Within r2SCAN+rVV10, the reaction Se-Se + H2 → Se-H + H-Se of one molecule with one Se-Se bond in amorphous phase of GeSe2 (representative 2.34 Å Se–Se bond, attacked Se with 1 Se + 1 Ge neighbours, leaving Se with 1 Se + 1 Ge at 102° to the bond) (remark: a learned potential made the glass; other bonds change too) is found to have a ZPE(TS) − ZPE(free gas) − ZPE(empty glass) of 0.08 eV. Within r2SCAN+rVV10, the reaction Ta-O + CH3OH → Ta-OCH3 + H-O of one molecule with one Ta-O bond in amorphous Ta2O5 (at one 1.9 Å bond picked for a low transition state, with the attacked Ta bonded to 6 O, and the leaving O to 2 Ta at an angle of 130° to the bond) (remark: a learned potential made the glass; other bonds change too; the attacked bond doesn't fully break) is found to have a ZPE(TS) − ZPE(free gas) − ZPE(empty glass) of 0.01 eV and a zero-point vibrational energy correction to the reaction energy (isolated molecule and bare glass as reactants) of 0.10 eV.